First-principles data

r²SCAN+rVV10 gives O6Sn2Zr (space group Pca21, orthorhombic) a theoretical least direct gap of 2.35 eV.